Task: estimate the HISS result for the (110) surface of Co2Pt2Cu (Imm2) (6.4 Å film).
Answer: calculated E_g 0.00 eV